crystal	case	functional	remark	result
clean As-terminated Si(001)-(2×1)	neutral C atom on Si's site, slab model with a 2.36 nm² lateral cell	r²SCAN+rVV10	this method missed its lab check	energy change on moving the atom from the ninth to the second layer 0.67 eV; segregation energy to the 3rd atomic layer from the 9th, between the dimer rows (negative = energetically favored) 0.64 eV; E_seg, 9th → 3rd layer, under a dimer row (negative if favorable) -0.91 eV; E_seg(9→4), inter-row site, negative = favourable 0.39 eV; segregation energy to the 4th atomic layer from the 9th, under a dimer row (negative = energetically favored) -0.54 eV; ΔE_seg (L9 → L6), <0 favourable -0.03 eV
chlorine-passivated silicon (001) surface with 2×1 periodicity	neutral S atom on Si's site, slab model with a 2.36 nm² lateral cell	RPBE//r²SCAN+rVV10	r2SCAN+rVV10 missed its lab check; the dopant has lost some of that site's bonds	energy change on moving the atom from the ninth to the second layer -0.18 eV
H-covered Si(001)-2×1	neutral N atom on Si's site, 2.36 nm² cell	r²SCAN+rVV10	this method missed its lab check; includes a rearrangement of the surface; the dopant has lost some of that site's bonds	segregation energy from the ninth atomic layer to the second atomic layer (negative if favourable) -0.89 eV